DFT results

When an unsupported (011) nanosheet comprising 8 cationic layers of orthorhombic Pca21-ZrO2 (polar c axis, coverage of 1 HCl per 38 Å² on each face) is calculated with r2SCAN on r2SCAN+rVV10 geometries (remark: not checked against measurements), the energy of the crystal that it was cut from relative to the bulk monoclinic (P21/c) phase is 50.0 meV per cation.
We ran transition-state theory on HSE06-D3(BJ)//r2SCAN+rVV10 on the reaction PH3(g) + CH3* → PH2* + CH4(g) (exchange with a surface group; the molecule's H atom bonds to the surface group's C atom, and the rest of the molecule stays on the surface) at a surface Ga atom on otherwise clean GaAs(110) surface (H adsorbed on a neighbouring As atom, 1.35 nm² slab cell) (remark: not checked against measurements) and found that its log10 of the rate of crossing the barrier in s⁻¹ (from the gas at 1 Torr, per free site, 400 °C) is 0.2, its log10 of the rate of crossing the barrier in s⁻¹ (from the gas at 1 Torr, per free site, 550 °C) is 0.6, its log10 of the rate of crossing the barrier in s⁻¹ (from the gas at 1 Torr, per free site, 700 °C) is 0.8, its log10 of the rate constant of crossing the barrier in s⁻¹ (from the adsorbed state, 400 °C) is 3.2, its log10 of the rate constant of crossing the barrier in s⁻¹ (from the adsorbed state, 550 °C) is 4.8 and its log10 of the rate constant of crossing the barrier in s⁻¹ (from the adsorbed state, 700 °C) is 5.9.
We ran PBEsol on r2SCAN+rVV10 geometries on an M-phase (P21/c) Hf0.5Zr0.5O2 (-111) film with 5 layers of metal ions and vacuum on both sides (hafnium planes alternating with zirconium planes, each surface having 2 oxygen atom(s) per 44 Å² cell replaced with 2 fluorine atoms apiece) (remark: not checked against measurements) and found that its surface energy (mean of both faces, relative to the crystal and free HF and H2O at 0 K) is -0.23 J/m2, its energy relative to the bulk monoclinic (P21/c) phase and free HF and H2O at 0 K is -63.0 meV per cation, its energy change from the bare film (per O replaced by 2 F, taking up HF and giving off H2O, negative if favorable) is -1.861 eV and its magnitude of the difference between its faces' vacuum levels is 0.80 eV.
When the etch step (*N)2(*NH)Si(NH2) + HI(g) → (*N)2(*NH)SiI + NH3(g) (HI replacing NH2) on β-Si3N4(0001) with a NH2 coverage of 6.0 nm⁻² and a NH coverage of 6.0 nm⁻² (1.50 nm² slab cell) is calculated with transition-state theory on RPBE//r2SCAN+rVV10 (remark: r2SCAN+rVV10 missed its lab check on barriers; a higher saddle may lie on the way; the saddle covers only a later part of the step; the saddle may be that of another motion), the log10 of the rate of crossing the barrier in s⁻¹ (from the gas at 1 Torr, per free site, 25 °C) is -17.8, the log10 of the rate of crossing the barrier in s⁻¹ (from the gas at 1 Torr, per free site, 250 °C) is -8.8, the log10 of the rate of crossing the barrier in s⁻¹ (from the gas at 1 Torr, per free site, 600 °C) is -3.9, the log10 of the rate constant of crossing the barrier in s⁻¹ (from the start of the path, 25 °C) is -17.5, the log10 of the rate constant of crossing the barrier in s⁻¹ (from the start of the path, 250 °C) is -4.0 and the log10 of the rate constant of crossing the barrier in s⁻¹ (from the start of the path, 600 °C) is 3.2.